Simulation summary

1. gaseous Ru(allyl)⁻, singlet, anion of: (allyl)ruthenium: ωB97X-D3(BJ) (remark: a ground state's spin is unsure; lacks the spin-orbit correction) Hirshfeld atomic charge of Ru -0.41 e, Hirshfeld partial charge on the allyl moiety -0.59 e
2. gaseous Ru(dmpd)⁺, singlet, cation of: (2,4-dimethylpentadienyl)ruthenium: ωB97X-D3(BJ) Hirshfeld atomic charge of Ru 0.61 e, Hirshfeld charge on the 2,4-dimethylpentadienyl ligand 0.39 e
3. gaseous Ru(EtCp)Me(CO)2⁻, doublet, anion of: dicarbonyl(ethylcyclopentadienyl)(methyl)ruthenium: ωB97X-D3(BJ) Hirshfeld atomic charge of Ru 0.30 e, Hirshfeld charge of the ethylcyclopentadienyl group -0.42 e, Hirshfeld charge of the methyl ligand -0.26 e, lowest CO ligand charge (Hirshfeld) -0.37 e, Hirshfeld charge of the most positive CO ligand -0.25 e, Hirshfeld spin population ρ_spin(Ru) 0.33
4. gaseous RuH2(CO)3⁻, doublet, anion of: tricarbonyldihydridoruthenium: ωB97X-D3(BJ) Hirshfeld atomic charge of Ru 0.01 e, lowest Hirshfeld partial charge on any H atom -0.15 e, most positive H net atomic charge by Hirshfeld partitioning -0.12 e, charge per CO ligand (Hirshfeld) -0.25 e, Hirshfeld spin population ρ_spin(Ru) 0.40, minimum stockholder (Hirshfeld) spin population at an individual H atom 0.01
5. gaseous Ru(iPrCp), name: (isopropylcyclopentadienyl)ruthenium: ωB97X-D3(BJ) Hirshfeld atomic charge of Ru 0.23 e, Hirshfeld charge on the isopropylcyclopentadienyl ligand -0.23 e, Hirshfeld spin population ρ_spin(Ru) 0.87, Hirshfeld spin population on the isopropylcyclopentadienyl ligand 0.13
6. gaseous Ru(allyl)Br(CO)2⁻, doublet, anion of: (allyl)bromodicarbonylruthenium: ωB97X-D3(BJ) Hirshfeld atomic charge of Ru 0.23 e, Hirshfeld partial charge on the allyl moiety -0.35 e, Hirshfeld atomic charge of Br -0.47 e, lowest CO ligand charge (Hirshfeld) -0.24 e, Hirshfeld charge of the most positive CO ligand -0.19 e, Hirshfeld spin population ρ_spin(Ru) 0.71
7. gaseous RuH2Cl⁻, triplet, anion of: chlorodihydridoruthenium: ωB97X-D3(BJ) Hirshfeld atomic charge of Ru -0.12 e, q_Hirshfeld per H atom -0.18 e, Hirshfeld atomic charge of Cl -0.51 e, Hirshfeld spin population ρ_spin(Ru) 1.94, Hirshfeld spin population on each H atom 0.00, Hirshfeld spin population ρ_spin(Cl) 0.06
8. gaseous RuBr2(CO)2⁺, doublet, cation of: dibromodicarbonylruthenium: ωB97X-D3(BJ) (remark: a ground state's spin is unsure) Hirshfeld atomic charge of Ru 0.54 e, q_Hirshfeld per Br atom 0.05 e, charge per CO ligand (Hirshfeld) 0.18 e, Hirshfeld spin population ρ_spin(Ru) 0.38, Hirshfeld spin population on each Br atom 0.32, Hirshfeld spin per CO -0.01
9. gaseous Ru(O)H2, name: dihydridooxoruthenium: ωB97X-D3(BJ) Hirshfeld atomic charge of Ru 0.46 e, Hirshfeld atomic charge of O -0.30 e, q_Hirshfeld per H atom -0.08 e, Hirshfeld spin population ρ_spin(Ru) 1.47, Hirshfeld spin population ρ_spin(O) 0.53, Hirshfeld spin population on each H atom 0.00
10. gaseous RuHF2, name: difluorohydridoruthenium: ωB97X-D3(BJ) Hirshfeld atomic charge of Ru 0.65 e, Hirshfeld atomic charge of H -0.04 e, q_Hirshfeld per F atom -0.30 e, Hirshfeld spin population ρ_spin(Ru) 2.61, Hirshfeld spin population ρ_spin(H) -0.01, Hirshfeld spin population on each F atom 0.20
11. gaseous Ru(C6H6)⁻, quartet, anion of: (benzene)ruthenium: ωB97X-D3(BJ) Hirshfeld atomic charge of Ru -0.38 e, Hirshfeld charge on the benzene ligand -0.61 e, Hirshfeld spin population ρ_spin(Ru) 2.79, Hirshfeld spin population on the benzene ligand 0.21
12. gaseous Ru(CO)4(CNMe), name: tetracarbonyl(methyl isocyanide)ruthenium: ωB97X-D3(BJ) Hirshfeld atomic charge of Ru 0.15 e, lowest CO ligand charge (Hirshfeld) -0.10 e, Hirshfeld charge of the most positive CO ligand -0.03 e, Hirshfeld charge on the methyl isocyanide ligand 0.18 e
13. gaseous RuF6, name: ruthenium hexafluoride: ωB97X-D3(BJ) Hirshfeld atomic charge of Ru 1.05 e, lowest Hirshfeld partial charge on any F atom -0.21 e, most positive F net atomic charge by Hirshfeld partitioning -0.16 e, Hirshfeld spin population ρ_spin(Ru) 1.36, minimum stockholder (Hirshfeld) spin population at an individual F atom 0.06, highest Hirshfeld atomic spin density on any F atom 0.20
14. gaseous Ru(CO)4(NMe3)⁻, doublet, in loosely held pieces, anion of: tetracarbonyl(trimethylamine)ruthenium: ωB97X-D3(BJ) Hirshfeld atomic charge of Ru 0.06 e, Hirshfeld spin population ρ_spin(Ru) 0.33
15. gaseous Ru(CNMe)⁺, quartet, cation of: (methyl isocyanide)ruthenium: ωB97X-D3(BJ) Hirshfeld atomic charge of Ru 0.72 e, Hirshfeld charge on the methyl isocyanide ligand 0.28 e, Hirshfeld spin population ρ_spin(Ru) 2.94, Hirshfeld spin population on the methyl isocyanide ligand 0.06
16. gaseous Ru(CO)3(CNMe)⁻, doublet, anion of: tricarbonyl(methyl isocyanide)ruthenium: ωB97X-D3(BJ) Hirshfeld atomic charge of Ru 0.07 e, lowest CO ligand charge (Hirshfeld) -0.28 e, Hirshfeld charge of the most positive CO ligand -0.26 e, Hirshfeld charge on the methyl isocyanide ligand -0.27 e, Hirshfeld spin population ρ_spin(Ru) 0.29, minimum stockholder (Hirshfeld) spin population summed over C and O of one carbonyl ligand 0.11
17. gaseous Ru(CO)(CNMe)⁺, doublet, cation of: carbonyl(methyl isocyanide)ruthenium: ωB97X-D3(BJ) Hirshfeld atomic charge of Ru 0.63 e, Hirshfeld charge on the CO ligand 0.07 e, Hirshfeld charge on the methyl isocyanide ligand 0.30 e, Hirshfeld spin population ρ_spin(Ru) 0.99, carbonyl ligand Hirshfeld spin population 0.00, Hirshfeld spin population on the methyl isocyanide ligand 0.01
18. gaseous RuH2(CO)3⁺, doublet, rearranged, cation of: tricarbonyldihydridoruthenium: ωB97X-D3(BJ) Hirshfeld atomic charge of Ru 0.42 e, q_Hirshfeld per H atom 0.07 e, Hirshfeld spin population ρ_spin(Ru) 0.97, Hirshfeld spin population on each H atom 0.01
19. gaseous RuCpH(CO)2, name: dicarbonyl(cyclopentadienyl)hydridoruthenium: ωB97X-D3(BJ) Hirshfeld atomic charge of Ru 0.26 e, net Hirshfeld charge on the C₅H₅ ligand -0.02 e, Hirshfeld charge on the terminal H atom bonded to the central Ru -0.09 e, charge per CO ligand (Hirshfeld) -0.08 e
20. gaseous RuEt(CO)⁺, singlet, rearranged, cation of: carbonyl(ethyl)ruthenium: ωB97X-D3(BJ) (remark: a ground state's spin is unsure) Hirshfeld atomic charge of Ru 0.67 e
21. gaseous RuCl(OH)⁻, quartet, anion of: chloro(hydroxo)ruthenium: ωB97X-D3(BJ) Hirshfeld atomic charge of Ru -0.09 e, Hirshfeld atomic charge of Cl -0.49 e, hydroxo ligand Hirshfeld charge q(OH) -0.42 e, Hirshfeld spin population ρ_spin(Ru) 2.74, Hirshfeld spin population ρ_spin(Cl) 0.12, Hirshfeld spin on the coordinated OH group 0.14
22. gaseous Ru(iPrCp)⁺, singlet, cation of: (isopropylcyclopentadienyl)ruthenium: ωB97X-D3(BJ) Hirshfeld atomic charge of Ru 0.59 e, Hirshfeld charge on the isopropylcyclopentadienyl ligand 0.40 e
23. gaseous RuOBr⁻, quintet, anion of: bromooxoruthenium: ωB97X-D3(BJ) Hirshfeld atomic charge of Ru 0.12 e, Hirshfeld atomic charge of O -0.57 e, Hirshfeld atomic charge of Br -0.54 e, Hirshfeld spin population ρ_spin(Ru) 3.22, Hirshfeld spin population ρ_spin(O) 0.65, Hirshfeld spin population ρ_spin(Br) 0.13
24. gaseous Ru(allyl)Br(CO)⁻, doublet, anion of: (allyl)bromo(carbonyl)ruthenium: ωB97X-D3(BJ) Hirshfeld atomic charge of Ru 0.22 e, Hirshfeld partial charge on the allyl moiety -0.42 e, Hirshfeld atomic charge of Br -0.51 e, Hirshfeld charge on the CO ligand -0.29 e, Hirshfeld spin population ρ_spin(Ru) 0.99, Hirshfeld spin population on the allyl ligand 0.02